Simulation summary

We ran r2SCAN+rVV10 on RbLuS2 in R-3m (at 600 K) and found that its a-axis lattice thermal conductivity is 2.7 W/(m·K), its phonon thermal conductivity along b is 2.7 W/(m·K) and its LTC along the c-axis is 1.6 W/(m·K).
When Sr2MgBiSb in Cmc21 (at 300 K) is calculated with r2SCAN+rVV10, the phonon thermal conductivity (κ_ph) is 1.6 W/(m·K), the monoisotopic lattice thermal conductivity is 1.6 W/(m·K), the lattice thermal conductivity at a grain size of 100 nm is 1.1 W/(m·K), the lattice thermal diffusivity is 1.3 mm²/s, the constant-volume heat capacity is 1.17 MJ/(m³ K) and the C_v-weighted anharmonic phonon linewidth as % of frequency is 1.9.
When CaPO3F·2H2O in P-1 is calculated with r2SCAN+rVV10 and r2SCAN, the vibrational frequency with the highest IR intensity is 3221 cm⁻¹, the infrared intensity I_IR of the strongest IR-active phonon is 1635 km/mol, the ΣI_IR is 9212 km/mol and the highest polar LO phonon frequency is 3703 cm⁻¹.
When PdV2O6 in C2/c (at 600 K) is calculated with DFT (r2SCAN), the grain-interior phonon thermal conductivity parallel to a at 100 nm grain size is 2.2 W/(m·K), the phonon thermal conductivity in the b direction inside one 100 nm grain is 1.6 W/(m·K) and the grain-interior phonon thermal conductivity parallel to c at 100 nm grain size is 2.2 W/(m·K).
When p-type conduction in NaDySe2 in R-3m is calculated with r2SCAN+SOC, the maximum power factor per unit relaxation time (PF/τ) at 300 K is 6.8 ×10¹⁰ W/(m K² s), the maximum power factor per unit relaxation time (PF/τ) at 600 K is 19 ×10¹⁰ W/(m K² s) and the maximum power factor per unit relaxation time (PF/τ) at 900 K is 33 ×10¹⁰ W/(m K² s).
We ran HSE06+SOC on electrons in Sr6SnO8 in Fm-3m and found that its maximum power factor per unit relaxation time (PF/τ) at 300 K is 2.6 ×10¹⁰ W/(m K² s), its maximum power factor per unit relaxation time (PF/τ) at 600 K is 7.3 ×10¹⁰ W/(m K² s) and its maximum power factor per unit relaxation time (PF/τ) at 900 K is 13 ×10¹⁰ W/(m K² s).
When Li2WO4-IV in C2/c is calculated with DFT (r2SCAN), the mean vibrational wavenumber of the Li sublattice is 358 cm⁻¹, the mean vibrational wavenumber of the W sublattice is 188 cm⁻¹ and the mean vibrational wavenumber of the O sublattice is 468 cm⁻¹.
When electron carriers in MgZnTe2 in P3m1 is calculated with HSE06+SOC, the Seebeck coefficient S at T = 600 K and doping concentration 1e+18 cm⁻³ is -344 μV K⁻¹, the Seebeck coefficient S at T = 600 K and doping concentration 1e+19 cm⁻³ is -162 μV K⁻¹ and the Seebeck coefficient S at T = 600 K and doping concentration 1e+20 cm⁻³ is -56 μV K⁻¹.
We ran r2SCAN+SOC on p-type conduction in sulvanite Cu3VS4 (remark: The undoped crystal's own electrons and holes change the coefficient by 10 μV/K or more up to 10¹⁸ per cm³ at 900 K, and the second set's often at heavier doping and lower temperature too. Those values hang on the gap, and on giving electrons and holes the same relaxation time. r2SCAN usually makes a gap too narrow. HSE06 gives these bands a gap of 2.01 eV) and found that its Seebeck coefficient S at T = 600 K and doping concentration 1e+18 cm⁻³ is 690 μV K⁻¹, its Seebeck coefficient S at T = 600 K and doping concentration 1e+19 cm⁻³ is 493 μV K⁻¹, its Seebeck coefficient S at T = 600 K and doping concentration 1e+20 cm⁻³ is 299 μV K⁻¹ and its Seebeck coefficient S at T = 600 K and doping concentration 1e+21 cm⁻³ is 128 μV K⁻¹.
When Cu2HfTe3 in C2/m (at 600 K) is calculated with DFT (r2SCAN), the grain-interior phonon thermal conductivity parallel to a at 100 nm grain size is 0.73 W/(m·K), the phonon thermal conductivity in the b direction inside one 100 nm grain is 1.3 W/(m·K) and the grain-interior phonon thermal conductivity parallel to c at 100 nm grain size is 0.60 W/(m·K).
We ran HSE06+SOC on p-type conduction in LaYO2Se in P21/m and found that its Seebeck coefficient S at T = 900 K and doping concentration 1e+18 cm⁻³ is 679 μV K⁻¹, its Seebeck coefficient S at T = 900 K and doping concentration 1e+19 cm⁻³ is 481 μV K⁻¹, its Seebeck coefficient S at T = 900 K and doping concentration 1e+20 cm⁻³ is 285 μV K⁻¹ and its Seebeck coefficient S at T = 900 K and doping concentration 1e+21 cm⁻³ is 111 μV K⁻¹.
When p-type conduction in NdPdAs in P63/mmc is calculated with hybrid DFT (HSE06), the maximum power factor per unit relaxation time (PF/τ) at 300 K is 1.5 ×10¹⁰ W/(m K² s), the maximum power factor per unit relaxation time (PF/τ) at 600 K is 4.4 ×10¹⁰ W/(m K² s) and the maximum power factor per unit relaxation time (PF/τ) at 900 K is 7.2 ×10¹⁰ W/(m K² s).
We ran r2SCAN+rVV10 on Ba3SmInS6 in R-3c and found that its phonon cut-off frequency ν_max is 314 cm⁻¹, its ⟨ω_ph⟩ is 159 cm⁻¹, its Debye temperature from the mean phonon frequency is 305 K, its max. phononic bandgap width is 0 cm⁻¹, its ZPE is 29.6 meV atom⁻¹ and its specific heat capacity at constant volume c_V (T = 298 K) is 0.298 kJ/(kg K).
We ran DFT (r2SCAN) on L12 Pt3In and found that its phonon energy at 50% accumulation of the 77 K electrical resistivity is 9.9 meV.
When SrAuIn3 in I4mm is calculated with PBEsol+SOC, the room-temperature resistivity is 17.0 μΩ-cm.
When electron carriers in GaAlTe2 in P-6m2 is calculated with HSE06+SOC, the peak τ-scaled power factor σS²/τ at 600 K under the constraint abs(S) ≥ 100 μV K⁻¹ is 22 ×10¹⁰ W/(m K² s).